Compound & Space group & Case & Method & Surface energy [J/m2] \\
\hline
Bi$_{2}$Sc$_{3}$Te(10$\bar{1}$2) surface & P$\bar{3}$m1, no. 164 & - & DFT-r2SCAN & 0.46 \\
GaIrNb$_{6}$(211) surface & Pm$\bar{3}$, no. 200 & - & DFT-r2SCAN & 2.47 \\
BaAl2Si2 & I4/mmm & (105) surface & DFT-r2SCAN & 0.66 \\
jeppeite (Ti$_{6}$K$_{2}$O$_{13}$) & - & (010) slab & DFT-r2SCAN & 0.83 \\
CdPtSm(10$\bar{1}$1) surface & P$\bar{6}$2m, no. 189 & - & DFT-r2SCAN & 1.14 \\
Sn$_{2}$InFe$_{3}$(20$\bar{2}$1) surface & P6/mmm, no. 191 & - & DFT-r2SCAN & 1.16 \\
Zr3N2 & Fddd & (012) surface & r2SCAN+rVV10 & 2.16 \\
TlNb$_{8}$Ta$_{7}$C$_{16}$(301) surface & P$\bar{1}$, no. 2 & - & DFT-r2SCAN & 1.51 \\
Sc$_{4}$GeN$_{3}$(10$\bar{1}$0) surface & P6$_{3}$/mmc, no. 194 & - & r2SCAN+rVV10 & 1.68 \\
MoRu3 & P-6m2 & (20-21) surface & DFT-r2SCAN & 2.95 \\
Al$_{15}$Ag$_{16}$SbSe$_{8}$S$_{24}$(112) surface & P1, no. 1 & - & DFT-r2SCAN & 0.47 \\
Ti$_{3}$Hf$_{2}$C$_{4}$(101) surface & C2/m, no. 12 & - & DFT-r2SCAN & 2.11 \\
CuPd$_{6}$Te(100) surface & Fm$\bar{3}$m, no. 225 & - & DFT-r2SCAN & 1.23 \\
Ba$_{4}$H$_{6}$O(201) surface & P4$_{2}$/nmc, no. 137 & - & DFT-r2SCAN & 0.32 \\
VGaO$_{4}$(112) surface & I$\bar{4}$, no. 82 & - & DFT-r2SCAN & 0.71 \\
Mg5Pd3 & I4/mcm & (112) surface & r2SCAN+rVV10 & 1.14 \\